First-principles data

Crystal; Space group; Method; Bulk modulus B [GPa]; measured
In3B2As5; R3m; DFT-PBEsol; 69; -
Pt6AuAs; Fm-3m; PET-OMat-S (machine-learned potential); 205; -
Ru3HgSiGe; I4/mmm; DFT (r2SCAN); 204; -
Pt2NiAl3 intermetallic; R3m, no. 160; DFT-PBEsol; 146; -
WMo2S2Se4; Cm, no. 8; GFN1-xTB (tight binding); 52; -
Ba2Mg3In intermetallic; R-3m, no. 166; hybrid DFT (HSE06); 25; -
scandium zirconium tin nitride ScZrSnN; P-3m1, no. 164; DFT-PBEsol; 135; -
rocksalt ZrC; Fm-3m, no. 225; DFT-PBEsol; 237; bulk modulus 220 GPa (single crystal, 298 K)